orthorhombic La$_{4}$SbSe$_{3}$ in Cmmm / r²SCAN+rVV10 / mean Bader atomic volume of lanthanum: 23.8 Å³ / mean Bader atomic volume of antimony: 41.6 Å³ / mean Bader atomic volume of selenium: 33.8 Å³
tetragonal Li$_{4}$NH in I4$_{1}$/a / r2SCAN / mean Bader atomic volume of lithium: 3.4 Å³ / mean Bader atomic volume of nitrogen: 27.1 Å³ / mean Bader atomic volume of hydrogen: 16.6 Å³
monoclinic magnesium chromium oxide Mg$_{2}$CrO$_{4}$ in C2/c / r²SCAN+U / mean Bader atomic volume of magnesium: 4.8 Å³ / mean Bader atomic volume of chromium: 6.8 Å³ / mean Bader atomic volume of oxygen: 14.0 Å³
orthorhombic Ni$_{5}$Ga intermetallic in Cmmm / r2SCAN / mean Bader atomic volume of nickel: 10.9 Å³ / mean Bader atomic volume of gallium: 10.9 Å³